First-principles data

## SiH3SiHSiH3 adsorbed on Si-terminated C54-TiSi2(111) precovered with 17.6 Ti per nm², 1.36 nm² cell
r2SCAN+rVV10//rev-vdW-DF2 results
remark: the same calculation in rev-vdW-DF2 missed its lab check on clean surfaces; may include the slab's own magnetism; an adsorbed state may be short-lived
reaction energy of formation from gaseous SiH4 and gaseous H2: -2.86 eV
adsorption energy penalty vs. the clean surface (positive = weaker binding): -2.19 eV

## cubic Mo [Im-3m], Ru substituting for Mo at the unstable stacking fault for 1/2[11-1] slip on (112)
RPBE on r2SCAN geometries results
remark: not checked against measurements
segregation energy at the site closest to the fault plane (negative = bound): -0.652 eV

## α-quartz SiO2 [P3_221], Si-site Cr (Cr_Si), charge -2, spin 2, about C2 symmetry, nucleus: Si with 4 O at 1.56 to 1.65 Å, 3.11 Å from the atom with the most spin, mean of 2 alike
r2SCAN on HSE06 geometries results
remark: the isotropic part lacks core polarization
²⁹Si a_iso: -0.22 MHz
axial spin-dipolar term b of the ²⁹Si A-tensor (A∥ = a_iso + 2b): -0.54 MHz

## bare Cu(111) slab, reaction aniline → C6H6N* + H* (by C-H scission), supercell area of 0.88 nm²
rev-vdW-DF2//r2SCAN+rVV10 results
remark: not checked against measurements
reaction energy before product desorption, relative to the separated reactants: -0.03 eV

## amorphous InGaZnO4 generated with a cooling rate of 3 K/ps, Zn atom (neighbours O at 2.00, 2.01, 2.07, 2.11 and 2.12 Å; nearest metal Zn at 3.08 Å), defect-free quenched configuration #1
HSE06 ΔSCF on r2SCAN geometries results
remark: not checked against measurements; a learned potential made the glass
Zn 2p BE shift vs. mean Zn BE of the defect-free film: -0.14 eV

## clean NiSi(010) surface (indexed in Pnma with b as the shortest axis), surface Si atom (bonded to 4 Ni and Si, and to Si of the adsorbate; 0.1 Å above the adsorbate-free surface's top heavy atom) beside reacted Si2Cl6 (split into Cl4Si2 (on Ni and Si) and 2 × Cl (on Si)), adsorption density 0.89 nm⁻²
r2SCAN+rVV10 results
remark: the thin slab distorts; the surface is metastable, as it has a lower form; other products may be lower
shortest Si–Ni bond: 2.27 angstrom
longest Si-Ni bond distance: 2.37 angstrom
bond distance R(Si–Si): 2.53 angstrom
Si–Si_ads bond length: 2.36 angstrom

## cubic Nb3Al [Pm-3n], antisite Nb on the Al sublattice (Nb_Al)
DFT-r2SCAN results
remark: the lattice has imaginary phonons in one or more functionals
point-defect relaxation volume from a 216-site supercell calculation: 2.9 Å³
minimum interatomic distance between the defect atom and Nb: 2.94 angstrom
Bader net charge of the niobium atom forming the defect: -0.22 e

## the gas-phase ion-pair formation e⁻ + IrO2H2 → Ir(O)H2⁺ + O⁻ + e⁻
r2SCAN-D4//ωB97X-D3(BJ) results
remark: not checked against measurements
0 K thermochemical threshold energy: 12.75 eV

## amorphous In-Ga-Zn oxide (In:Ga:Zn = 1:3:2), O atom (bonded to 1 In, 1 Ga and 1 Zn; 2.77 Å from the defect) at an O vacancy holding two H (charge +2; as one H on metal and a hydroxyl; the missing O was bonded to 2 Ga and 1 Zn; nearest metals Ga at 1.7 Å, Zn at 1.9 Å, Ga at 2.5 Å, Ga at 3.1 Å and In at 3.5 Å)
HSE06 on r2SCAN geometries results
remark: such values missed their lab check; a learned potential made the glass
oxygen-17 quadrupolar coupling C_Q: 3.89 MHz

## Ru(CH3)Cl(CO)3* → RuCl(CO)3* + CH3* on Ru(0001)
optB88-vdW//rev-vdW-DF2 results
remark: the same calculation in rev-vdW-DF2 missed its lab check; no saddle, as the path falls straight to the products
ΔE_max of the proposed path vs. adsorbed reactant: 0.32 eV

## bare m-HfO2(-111) surface, one impact of a neutral 5 eV F atom, incident along the normal, aimed at a point 0.1 Å from the highest Hf atom, on a line that passes 1.69 Å from O at the top and 0.10 Å from Hf 0.9 Å below the top, slab at 0 K, depths below the host's highest atom, negative above it
r2SCAN molecular dynamics results
remark: the total energy wasn't well conserved; one trajectory, not a mean
kinetic energy of the projectile at t = 49.2 fs: 3.62 eV
kinetic energy of the projectile at t = 60.7 fs: 2.32 eV
kinetic energy of the projectile at t = 74.4 fs: 1.89 eV

## non-crystalline In–Ga–Zn oxide with [In]:[Ga]:[Zn] = 2:1:2, Ga atom (bonded to 5 O; 3.55 Å from the defect) at interstitial H (charge -1; as H on metal; nearest metals In at 1.8 Å, In at 2.0 Å, In at 3.0 Å, Ga at 3.0 Å and Zn at 3.2 Å)
DFT-r2SCAN results
remark: not checked against measurements; a learned potential made the glass; usually not the lowest form at this charge; without the cell's charged background, about 0.2 eV higher per unit of positive charge; with the core hole its sign may differ
initial-state ΔBE(Ga 1s) vs. the Ga mean in the defect-free film: 0.12 eV
initial-state Ga 1s core-level binding energy shift relative to the same atom in the defect-free structure: -0.09 eV

## abstraction SiH3N(CH3)2(g) + H(g) → SiH2N(CH3)2(g) + H2(g)
ωB97X-D3(BJ) results
reaction entropy ΔSr (298 K, 1 bar): 16.3 J/(mol K)
zero-point vibrational energy contribution to the heat of reaction: 1.4 kJ/mol

## C11b WSi2 with W substituted on Si sites at the (114)[1-10] symmetric tilt grain boundary, antisite areal density 1/0.82 nm⁻²
DFT-r2SCAN results
remark: not checked against measurements
min E_seg vs. substitutional solute in bulk WSi2 (E_seg < 0: segregation favored): -3.24 eV

## diamond cubic Si [Fd-3m], substitutional B dopant adjacent to a substitutional Au dopant (B_Si–Au_Si), charge 0, spin 1, about C1 symmetry, nucleus: Si with 3 Si at 2.34 to 2.37 Å and 1 Au at 2.49 Å, 4.07 Å from the atom with the most spin
DFT-HSE06 results
remark: the ground state is unsure; the isotropic part lacks core polarization
smallest-magnitude principal value of the ²⁹Si hyperfine tensor: -50.0 MHz
middle principal silicon-29 HFC value by magnitude: -50.9 MHz
²⁹Si HF tensor principal value Aii (largest in magnitude): -94.5 MHz

## 4H-SiC [P63mc], Zr on Si's site, 4H polytype, charge 0, on the Si site with 4 C at 1.88 to 1.89 Å, atom: C with 4 Si at 1.91 to 1.93 Å and 1 Zr at 3.01 Å, 3.0 Å from the defect
DFT-r2SCAN results
C Bader charge q (ground state): -2.71 e
shift in the QTAIM atomic charge of C from its value in the defect-free crystal: 0.02 e

## OH-terminated amorphous Al2O3 (7.2 OH nm⁻²), reaction O-H* + Ru(EtCp)2 → O-Ru(EtCp)* + EtCpH (Ru(EtCp)2 = bis(ethylcyclopentadienyl)ruthenium) at a full inhibitor layer of acetic acid (bound by AcOH + OH* → C2H3O2* + H2O; 5.4 per nm²), 1.11 nm² supercell, gas pressure 10 Pa
transition-state theory on HSE06-D3(BJ)//r2SCAN+rVV10 results
remark: not checked against measurements; crowded by its periodic images; from a constrained structure, not a true saddle; one patch of a glass that a learned potential made; the reference layer relaxed to a lower form; the slab has a lower form; with estimated vibrations
log10 k_fwd (k_fwd in s⁻¹, adsorbed reactant) at 250 °C: -52.3

## Ir(111) (clean surface), Cl atom (bonded to 3 Ir of the surface) of reacted SiCl4 (split into Cl3Si (on Ir) and Cl (on Ir)), adsorption density 0.98 nm⁻²
PBEsol ΔSCF on r2SCAN+rVV10 geometries results
remark: its lab check passed, but had no case like this; other products may be lower
Cl 2p3/2 binding energy (referenced to the Fermi level, calibrated to one measured line): 198.89 eV

## cubic Al2La [Fd-3m], La vacancy defect (Vac_La)
DFT-r2SCAN results
remark: this method missed its lab check on diffusion in compounds
diffusion barrier: 0.65 eV
sum of defect formation energy and migration barrier, stoichiometric crystal at 300 °C: 2.02 eV

## [AlCl(H2O)5]²⁺(aq) ⇌ [AlCl(OH)(H2O)4]⁺(aq) + H⁺(aq)
r2SCAN-D4/SMD//B3LYP-D4 with no outer waters and a literature proton hydration energy results
remark: the same calculation in ωB97M-V/SMD missed its lab check; the method's mean absolute error on like measurements is 4.0 log units
dissociation constant (pKa, 25 °C): -0.2

## Ga/Ta-substituted SrTiO3 in the perovskite structure (1 Ti-site Ga and 1 Ti-site Ta per 8 f.u.), lowest arrangement found, stress-free, space group R3, pseudocubic axes a ≤ b ≤ c
PBEsol on r2SCAN+rVV10 geometries results
remark: this method missed its lab check
optical dielectric constant along the a axis: 5.79
ε^∞_bb: 5.79
high-frequency relative permittivity parallel to the c axis: 5.79

## Mn adatom on free-standing DV-graphene with 4 rim C atoms exchanged for O, at its landing site
r2SCAN+rVV10 results
QTAIM charge of Mn: 1.29 e
Hirshfeld atomic spin moment, Mn: 4.42 μB
total magnetic moment: 5 μB
shortest Mn-O distance: 1.97 angstrom
shortest Mn-C distance: 2.03 angstrom

## Ar–Ba pair (neutral atoms, isolated), positive sign corresponds to δ+ on Ba, lowest electronic state obtained
scalar-relativistic r2SCAN results
dipole moment with the atoms 1.2 Å apart: 2.61 D
dipole moment with the atoms 1.3 Å apart: 0.42 D
dipole moment with the atoms 1.4 Å apart: -1.69 D
dipole moment with the atoms 1.5 Å apart: -1.16 D
dipole moment with the atoms 1.6 Å apart: -0.82 D
dipole moment with the atoms 1.8 Å apart: -0.08 D

## rearranged hydroxylated (OH-terminated) hexagonal La2O3(0001) surface at an adsorbed HCl coverage of 3.3 nm⁻², cell area 1.20 nm²
rev-vdW-DF2//r2SCAN+rVV10 results
remark: a rebuilt layer, which a real surface needn't reach
ΔE_vac vs. the unmodified surface (referenced to the potential deep in the slab): 2.17 eV

## Si–O bond scission in Si(OSiH3)2(OCH3)-OSiH3, a molecular model of SiO2, via acidic hydrolysis with H3O⁺ in water, 3 extra explicit H2O, [etchant] = 1 M, associative pathway
PBE0-D3(BJ)/SMD//B3LYP-D4 results
remark: this method missed its lab check; the change with temperature is unreliable; probably too high, as the hydronium must stay beside the bond
decadic logarithm of the Eyring–Polanyi rate per bond in s⁻¹ at 80 °C with etchant at 1 mol dm⁻³: -2.1
decadic logarithm of the Eyring–Polanyi rate per bond in s⁻¹ at 160 °C with etchant at 1 mol dm⁻³: -1.2

## the gas-phase dissociative electron attachment e⁻ + SiMeI3 → SiMeI2 + I⁻
ωB97M-V//ωB97X-D3(BJ) results
remark: not checked against measurements
0 K thermochemical threshold energy: 0.11 eV

## oxidation of the In–N bond in the InN cluster model In(OH)2(H2O)-NH2 by Br2 in aqueous solution, 3 additional explicit water molecules, 1 M etchant, stepwise oxidation
LC-ωPBE-D3(BJ)/SMD//B3LYP-D4 results
remark: this method missed its lab check; rough, as its top isn't a saddle; the metal has fewer neighbors than in many solids, so may react far more easily than its film; the metal may hold too few waters; ωB97M-V's barriers on metals are below measured ones
Gibbs free energy barrier at 25 °C (largest rise from the reactants or any preceding minimum): 69.8 kJ/mol
decadic logarithm of the Eyring–Polanyi rate per bond in s⁻¹ at 25 °C with etchant at 1 mol dm⁻³: 0.6

## gaseous MoO(OEt)⁻, triplet, anion of: ethoxooxomolybdenum
B2GP-PLYP-D3(BJ)//ωB97X-D3(BJ) results
electronic spin-state splitting E_quintet − E_triplet: 0.53 eV

## C40 MoSi2, Si-site As (As_Si), Δμi = 0 for all elements, relative to the elemental phases
r2SCAN with HSE06 band edges results
remark: an unsure finite-size correction; not checked against measurements
energy of defect formation with the Fermi level at the gap centre: 1.63 eV
most stable charge state with the Fermi level at midgap: 1 e

## polar orthorhombic (Pca21) ZrO2 with Al on 6.25% of the cation sites, Ce on 3.12% of the cation sites and compensating vacancies on 1.56% of the O sites, stress-free, one quasi-random Zr29Al2CeO63 cell, uniform polarization reversal through the tetragonal structure
DFT-r2SCAN results
remark: the same calculation in r2SCAN+rVV10 missed its lab check; real films switch at far lower fields
intrinsic Ec from the steepest slope of the path (forward): 6.9 MV/cm
Ec (intrinsic, max. path slope, backward): 7.4 MV/cm

## gas-phase reaction SiF3(NHiPr) → SiF3 + NHiPr
ωB97M(2)//PBE0-D3(BJ) results
remark: not checked against measurements
bond dissociation enthalpy at 298 K: 476.3 kJ/mol

## rhombohedral KCu4Sb2 [R-3m], r2SCAN-optimized geometry
DFT-r2SCAN results
⟨vF⟩: 8.38 ×10⁵ m/s